1. W3CrFe6Ge2 (P3m1): r²SCAN shear modulus 117 GPa, elastic modulus (E) 298 GPa
2. ordered Hf0.5Ti0.5C (R-3m): r²SCAN shear modulus 189 GPa, elastic modulus (E) 453 GPa
3. FeNiSi (Pnma): r²SCAN shear modulus 68 GPa, elastic modulus (E) 181 GPa
4. layered perovskite Sr2MoO4 (I4/mmm): r²SCAN shear modulus 76 GPa, elastic modulus (E) 193 GPa
5. Mo3C2 (R-3c): r²SCAN shear modulus 105 GPa, elastic modulus (E) 283 GPa
6. AlPO4 (C2/m): r²SCAN shear modulus 93 GPa, elastic modulus (E) 239 GPa [measured: AlPO4 (berlinite, P3121): shear modulus 33 GPa (single crystal, 298 K, isotropic average)]
7. FeCoAl2 (P2/m): r²SCAN shear modulus 96 GPa, elastic modulus (E) 238 GPa
8. Fe2GeO5 (I41/amd): r²SCAN shear modulus 65 GPa, elastic modulus (E) 173 GPa
9. Ba2Fe3IrAs4 (C222): GGA-PBEsol shear modulus 49 GPa, elastic modulus (E) 124 GPa
10. CsIn4Bi3 (P-3m1): r2SCAN+rVV10 shear modulus 11 GPa, elastic modulus (E) 28 GPa
11. CoSbO4 (P21/c): r2SCAN+U shear modulus 110 GPa, elastic modulus (E) 281 GPa
12. Fe2Co13 (P-1): r²SCAN shear modulus 81 GPa, elastic modulus (E) 214 GPa
13. SrHfSe3 (Cmcm): r2SCAN+rVV10 shear modulus 38 GPa, elastic modulus (E) 96 GPa
14. Heusler Pd2TiIn: r²SCAN shear modulus 30 GPa, elastic modulus (E) 84.7 GPa
15. MnTcF6 (P2/c): r²SCAN shear modulus 22 GPa, elastic modulus (E) 50 GPa
16. VMo4N6 (P6322): r²SCAN shear modulus 174 GPa, elastic modulus (E) 430 GPa
17. CdAl2SnAs4 (I-4): r2SCAN+rVV10 shear modulus 34 GPa, elastic modulus (E) 88 GPa
18. Li3Co4Ni3Ga8 (Cmmm): r²SCAN shear modulus 56 GPa, elastic modulus (E) 144 GPa
19. double perovskite LiNd2OsO6: r²SCAN shear modulus 60 GPa, elastic modulus (E) 156 GPa
20. Fe6CoPt (P4/mmm): r²SCAN shear modulus 94 GPa, elastic modulus (E) 243 GPa
21. PdAuIn2 (Fm-3m): r2SCAN+rVV10 shear modulus 16 GPa, elastic modulus (E) 47 GPa
22. KVTe2 (Cmcm): r²SCAN shear modulus 18 GPa, elastic modulus (E) 47 GPa
23. Sr2PdPt (Amm2): r2SCAN+rVV10 shear modulus 24 GPa, elastic modulus (E) 64 GPa
24. SrFe8In4V2O24 (P-3m1): r2SCAN+U shear modulus 60 GPa, elastic modulus (E) 159 GPa
25. beta-TeO2 (Pbca): r2SCAN+D4 shear modulus 19 GPa, elastic modulus (E) 48 GPa [measured: TeO2 (P41212): Young's modulus 45 GPa; TeO2 (paratellurite, P41212): shear modulus 20.4 GPa (298 K, isotropic average)]
26. CuMnCrO4 (Imma): r2SCAN+U shear modulus 70 GPa, elastic modulus (E) 186 GPa
27. ordered Rb0.5Li0.5Cl (P3121): r²SCAN shear modulus 7 GPa, elastic modulus (E) 18 GPa
28. K3MoN3 (Cmcm): r²SCAN shear modulus 27 GPa, elastic modulus (E) 70 GPa
29. LaCrCoSi2 (P4/nmm): GGA-PBEsol shear modulus 68 GPa, elastic modulus (E) 172 GPa
30. Mn2VGa (Fm-3m): r²SCAN shear modulus 67 GPa, elastic modulus (E) 166 GPa
31. TaOI2Cl (C2/m): r2SCAN+rVV10 shear modulus 16 GPa, elastic modulus (E) 41 GPa
32. MnTa7Nb8S8 (P4mm): r2SCAN+rVV10 shear modulus 72 GPa, elastic modulus (E) 176 GPa